Computed values

bare m-HfO₂(001) surface, surface O atom (bonded to Hf, and to O of the adsorbate; 0.3 Å above the adsorbate-free surface's top heavy atom) beside intact adsorbed O3, at a coverage of 0.95/nm² by r²SCAN ΔSCF on r²SCAN+rVV10 geometries (remark: its lab check passed, but had no case like this; the surface is metastable, as it has a lower form; at best metastable, as a reacted form is lower; a bond of the surface opens) → initial-state O 1s chemical shift referenced to the substrate signal 1.11 eV
hydroxylated hexagonal La2O3(0001), with 10.0 OH per nm², O atom (in C2H3O2; bonded to C, and to La of the surface; accepting an H bond from O; one of 2 alike) of reacted acetic acid (split into C2H3O2 (on La) and H (on O)), coverage 0.83 per nm² by r²SCAN ΔSCF on r²SCAN+rVV10 geometries (remark: its lab check passed, but had no case like this; one of several forms of this termination; the surface is metastable, as it has a lower form; the substrate's O line converged slowly; other products may be lower) → initial-state O 1s chemical shift referenced to the substrate signal 1.74 eV